When LaAu10Al2 in Fmmm is calculated with DFT-r2SCAN, the interband ε$_{2}$ at 0.5 eV is 115, the interband ε$_{2}$ at 0.75 eV is 66, the interband ε$_{2}$ at 1 eV is 47, the interband ε$_{2}$ at 1.25 eV is 39, the interband ε$_{2}$ at 1.5 eV is 30 and the interband ε$_{2}$ at 2 eV is 17.

We ran DFT-r2SCAN on Ba4YSn3O12 in Im-3m and found that its interband ε$_{2}$ at 0.5 eV is 1.3, its interband ε$_{2}$ at 0.75 eV is 1.1, its interband ε$_{2}$ at 1 eV is 0.49, its interband ε$_{2}$ at 1.25 eV is 0.47, its interband ε$_{2}$ at 1.5 eV is 0.47 and its interband ε$_{2}$ at 2 eV is 0.10.

We ran DFT-r2SCAN on Sc$_{6}$Si$_{5}$ in Ibam, No. 72 and found that its interband ε$_{2}$ at 3 eV is 11 and its interband ε$_{2}$ at 5 eV is 9.5.

When ScHfAl in P63/mmc is calculated with DFT-r2SCAN, the interband ε$_{2}$ at 3 eV is 14 and the interband ε$_{2}$ at 5 eV is 6.8.

We ran DFT-r2SCAN on Ag$_{2}$AuZn$_{2}$ in Immm, No. 71 and found that its interband ε$_{2}$ at 3 eV is 6.7 and its interband ε$_{2}$ at 5 eV is 3.6.

We ran DFT-r2SCAN on Cu3Al in Pnma and found that its interband ε$_{2}$ at 0.5 eV is 108, its interband ε$_{2}$ at 0.75 eV is 40, its interband ε$_{2}$ at 1 eV is 21, its interband ε$_{2}$ at 1.25 eV is 18, its interband ε$_{2}$ at 1.5 eV is 14 and its interband ε$_{2}$ at 2 eV is 6.6.

We ran DFT-r2SCAN on ordered Sc$_{3}$PTe$_{1.5}$Se$_{0.5}$ in C2/m, No. 12 and found that its interband ε$_{2}$ at 3 eV is 7.0 and its interband ε$_{2}$ at 5 eV is 9.0.

We ran DFT-r2SCAN on Sr$_{3}$Rh$_{4}$As$_{4}$ in I-43m, No. 217 and found that its interband ε$_{2}$ at 3 eV is 9.1 and its interband ε$_{2}$ at 5 eV is 6.8.

We ran DFT-r2SCAN on HfPd2Pt in I4/mmm and found that its interband ε$_{2}$ at 0.5 eV is 27, its interband ε$_{2}$ at 0.75 eV is 20, its interband ε$_{2}$ at 1 eV is 18, its interband ε$_{2}$ at 1.25 eV is 17, its interband ε$_{2}$ at 1.5 eV is 14 and its interband ε$_{2}$ at 2 eV is 15.

We ran DFT-r2SCAN on Fe$_{2}$CoAl in P4mm, No. 99 and found that its interband ε$_{2}$ at 0.5 eV is 78, its interband ε$_{2}$ at 0.75 eV is 35, its interband ε$_{2}$ at 1 eV is 34, its interband ε$_{2}$ at 1.25 eV is 39, its interband ε$_{2}$ at 1.5 eV is 28 and its interband ε$_{2}$ at 2 eV is 28.

When Li$_{4}$SrIn$_{8}$ in I4/mmm, No. 139 is calculated with DFT-r2SCAN, the interband ε$_{2}$ at 0.5 eV is 111, the interband ε$_{2}$ at 0.75 eV is 63, the interband ε$_{2}$ at 1 eV is 52, the interband ε$_{2}$ at 1.25 eV is 50, the interband ε$_{2}$ at 1.5 eV is 33 and the interband ε$_{2}$ at 2 eV is 22.

We ran DFT-r2SCAN on RhSi$_{2}$ in Cmce, No. 64 and found that its interband ε$_{2}$ at 3 eV is 10 and its interband ε$_{2}$ at 5 eV is 11.

We ran DFT-r2SCAN on YSc$_{4}$Pt$_{5}$ in P4/mmm, No. 123 and found that its interband ε$_{2}$ at 3 eV is 3.4 and its interband ε$_{2}$ at 5 eV is 17.

When VFePt$_{2}$ in P4/mmm, No. 123 is calculated with DFT-r2SCAN, the interband ε$_{2}$ at 3 eV is 19 and the interband ε$_{2}$ at 5 eV is 8.1.

When Co$_{3}$NiB$_{4}$ in Pm, No. 6 is calculated with DFT-r2SCAN, the interband ε$_{2}$ at 0.5 eV is 10, the interband ε$_{2}$ at 0.75 eV is 21, the interband ε$_{2}$ at 1 eV is 36, the interband ε$_{2}$ at 1.25 eV is 42, the interband ε$_{2}$ at 1.5 eV is 35 and the interband ε$_{2}$ at 2 eV is 26.

When Y$_{4}$SbSe$_{3}$ in Cmmm, No. 65 is calculated with r2SCAN+rVV10, the interband ε$_{2}$ at 3 eV is 5.5 and the interband ε$_{2}$ at 5 eV is 7.3.

We ran DFT-r2SCAN on Zr$_{2}$Ru$_{5}$B$_{2}$Sb in P4/mbm, No. 127 and found that its interband ε$_{2}$ at 0.5 eV is 14, its interband ε$_{2}$ at 0.75 eV is 11, its interband ε$_{2}$ at 1 eV is 14, its interband ε$_{2}$ at 1.25 eV is 14, its interband ε$_{2}$ at 1.5 eV is 16 and its interband ε$_{2}$ at 2 eV is 22.

When BaAg$_{4}$Sb$_{3}$ in P4/mmm, No. 123 is calculated with r2SCAN+rVV10, the interband ε$_{2}$ at 0.5 eV is 20, the interband ε$_{2}$ at 0.75 eV is 11, the interband ε$_{2}$ at 1 eV is 14, the interband ε$_{2}$ at 1.25 eV is 12, the interband ε$_{2}$ at 1.5 eV is 9.9 and the interband ε$_{2}$ at 2 eV is 11.

When TaNbRuPt in Pmmm, No. 47 is calculated with DFT-r2SCAN, the interband ε$_{2}$ at 3 eV is 21 and the interband ε$_{2}$ at 5 eV is 12.

We ran DFT-r2SCAN on VPdPt2 in P4/mmm and found that its interband ε$_{2}$ at 3 eV is 18 and its interband ε$_{2}$ at 5 eV is 5.9.

When Sr$_{2}$MgIn$_{3}$Ga$_{4}$ in P-4m2, No. 115 is calculated with DFT-r2SCAN, the interband ε$_{2}$ at 3 eV is 20 and the interband ε$_{2}$ at 5 eV is 4.5.

When La2RuB10 in Pbam is calculated with DFT-r2SCAN, the interband ε$_{2}$ at 0.5 eV is 3.8, the interband ε$_{2}$ at 0.75 eV is 5.1, the interband ε$_{2}$ at 1 eV is 12, the interband ε$_{2}$ at 1.25 eV is 19, the interband ε$_{2}$ at 1.5 eV is 15 and the interband ε$_{2}$ at 2 eV is 12.

We ran r2SCAN+U on CuNi$_{2}$O$_{4}$ in Fd-3m, No. 227 and found that its interband ε$_{2}$ at 0.5 eV is 38, its interband ε$_{2}$ at 0.75 eV is 26, its interband ε$_{2}$ at 1 eV is 13, its interband ε$_{2}$ at 1.25 eV is 8.2, its interband ε$_{2}$ at 1.5 eV is 8.1 and its interband ε$_{2}$ at 2 eV is 3.9.

When Sc$_{4}$Sn$_{2}$CN in P-3m1, No. 164 is calculated with DFT-r2SCAN, the interband ε$_{2}$ at 3 eV is 10 and the interband ε$_{2}$ at 5 eV is 8.6.